## aqueous conversion of [Zn(NCS)(H2O)5]⁺ (octahedral, singlet, ligand bound by 1 N) to [Zn(NCS)(H2O)4]⁺ (trigonal bipyramidal, singlet, ligand bound by 1 N), balanced by liquid water; ligand, in any protonation state: thiocyanate
PBE0-D3(BJ)/SMD//B3LYP-D4 with no outer waters results
remark: not checked against measurements
standard Gibbs energy change at 25 °C: -0.6 kJ/mol

## gaseous TiF4(py)⁺, doublet, in loosely held pieces, cation of: tetrafluoro(pyridine)titanium
ωB97X-D3(BJ) results
Hirshfeld charge on the Ti atom: 0.86 e
least positive Hirshfeld charge on one F atom: -0.22 e
most positive Hirshfeld charge on one F atom: -0.18 e
Hirshfeld spin population on the Ti atom: 0.01
lowest Hirshfeld spin population on one F atom: 0.00
highest Hirshfeld spin population on one F atom: 0.01